First-principles data

1. Br₈CrCsZn₂ [#148]: r²SCAN+U+rVV10 4p orbital population per Br atom (occupied states) 5.5, occupied Br 4p band center relative to the valence band maximum -1.92 eV
2. Br₆Cs₂SnSr [#123]: r²SCAN+rVV10 5p orbital population per Cs atom (occupied states) 6.0, occupied Cs 5p band center relative to the valence band maximum -9.00 eV, 5s orbital population per Sn atom (occupied states) 1.9, occupied Sn 5s band center relative to the valence band maximum -5.89 eV, 5p orbital population per Sn atom (occupied states) 1.5, 4p orbital population per Br atom (occupied states) 5.6
3. C12H18AgN5O3S [Pmn21]: r²SCAN+rVV10 2p orbital population per N atom (occupied states) 3.4, occupied N 2p band center relative to the valence band maximum -4.81 eV, 1s orbital population per H atom (occupied states) 0.6, occupied H 1s band center relative to the valence band maximum -6.22 eV, 3p orbital population per S atom (occupied states) 1.5, occupied S 3p band center relative to the valence band maximum -7.42 eV
4. Ni₅Rh₄ [#139]: r²SCAN 3d orbital population per Ni atom (occupied states) 8.7, barycentre of the filled part of the Ni 3d band referenced to the Fermi energy -2.30 eV, 4d orbital population per Rh atom (occupied states) 8.3, barycentre of the filled part of the Rh 4d band referenced to the Fermi energy -3.03 eV
5. CsNa2BiBr6 [R3]: r²SCAN+rVV10 5p orbital population per Cs atom (occupied states) 6.0, occupied Cs 5p band center relative to the valence band maximum -6.57 eV, 6s orbital population per Bi atom (occupied states) 2.0, occupied Bi 6s band center relative to the valence band maximum -9.19 eV, 6p orbital population per Bi atom (occupied states) 2.0, 4p orbital population per Br atom (occupied states) 5.6
6. Lu11Y5O24 [P1]: r²SCAN 2p orbital population per O atom (occupied states) 4.9, occupied O 2p band center relative to the valence band maximum -1.90 eV
7. CuGeIrRh [#216]: r²SCAN 4s orbital population per Ge atom (occupied states) 1.4, barycentre of the filled part of the Ge 4s band referenced to the Fermi energy -10.22 eV, 4p orbital population per Ge atom (occupied states) 2.8, barycentre of the filled part of the Ge 4p band referenced to the Fermi energy -5.13 eV
8. Au₂Ba₆CuPt [#146]: r²SCAN 5p orbital population per Ba atom (occupied states) 6.0, barycentre of the filled part of the Ba 5p band referenced to the Fermi energy -14.34 eV, 5d orbital population per Pt atom (occupied states) 9.5, barycentre of the filled part of the Pt 5d band referenced to the Fermi energy -2.95 eV, 3d orbital population per Cu atom (occupied states) 9.9, barycentre of the filled part of the Cu 3d band referenced to the Fermi energy -2.76 eV
9. LiMoO₄Tl [#8]: r²SCAN 2p orbital population per O atom (occupied states) 4.8, occupied O 2p band center relative to the valence band maximum -2.08 eV
10. Co₆Nb₂Ta₅ [#166]: r²SCAN 5d orbital population per Ta atom (occupied states) 4.1, barycentre of the filled part of the Ta 5d band referenced to the Fermi energy -2.49 eV, 4d orbital population per Nb atom (occupied states) 4.3, barycentre of the filled part of the Nb 4d band referenced to the Fermi energy -2.28 eV, 3d orbital population per Co atom (occupied states) 7.8, barycentre of the filled part of the Co 3d band referenced to the Fermi energy -2.29 eV
11. Fe₆GeMn [#187]: r²SCAN 3d orbital population per Mn atom (occupied states) 5.5, barycentre of the filled part of the Mn 3d band referenced to the Fermi energy -3.80 eV, 3d orbital population per Fe atom (occupied states) 6.8, barycentre of the filled part of the Fe 3d band referenced to the Fermi energy -2.59 eV, 4s orbital population per Ge atom (occupied states) 1.5, barycentre of the filled part of the Ge 4s band referenced to the Fermi energy -9.93 eV
12. CaO₆PtSb [#163]: r²SCAN 5d orbital population per Pt atom (occupied states) 7.3, barycentre of the filled part of the Pt 5d band referenced to the Fermi energy -4.22 eV, 5s orbital population per Sb atom (occupied states) 0.7, barycentre of the filled part of the Sb 5s band referenced to the Fermi energy -8.02 eV, 5p orbital population per Sb atom (occupied states) 1.0, barycentre of the filled part of the Sb 5p band referenced to the Fermi energy -4.98 eV
13. Sr2Au6SiAs [Pmmn]: r²SCAN 4p orbital population per As atom (occupied states) 4.0, barycentre of the filled part of the As 4p band referenced to the Fermi energy -3.96 eV
14. Pt₂RhTa [#139]: r²SCAN 5d orbital population per Ta atom (occupied states) 3.8, barycentre of the filled part of the Ta 5d band referenced to the Fermi energy -3.58 eV, 4d orbital population per Rh atom (occupied states) 8.3, barycentre of the filled part of the Rh 4d band referenced to the Fermi energy -2.72 eV, 5d orbital population per Pt atom (occupied states) 8.8, barycentre of the filled part of the Pt 5d band referenced to the Fermi energy -4.01 eV
15. Pt12Al3Sb [P4/mmm]: r²SCAN 5p orbital population per Sb atom (occupied states) 3.0, barycentre of the filled part of the Sb 5p band referenced to the Fermi energy -6.03 eV
16. BiO₉RhSe₃ [#19]: r²SCAN 6s orbital population per Bi atom (occupied states) 1.8, occupied Bi 6s band center relative to the valence band maximum -9.28 eV, 6p orbital population per Bi atom (occupied states) 1.2, occupied Bi 6p band center relative to the valence band maximum -4.80 eV, 4d orbital population per Rh atom (occupied states) 7.2, occupied Rh 4d band center relative to the valence band maximum -2.03 eV